First-principles data

With rev-vdW-DF2, we obtain for CHCHCHC* on Ru(0001) a shortest C–Ru bond length between adsorbate and surface of 1.99 angstrom, a longest intra-adsorbate C-C bond length of 1.46 angstrom and a maximum C-H bond length within the adsorbate of 1.14 angstrom.